First-principles data

Cs2BrClF2 (I4mm), neutral V_Cs center (site 1 of 2), 30-atom simulation cell, with respect to the elemental phases
functional: r²SCAN+D3(BJ)-ATM
energy of formation: 5.80 eV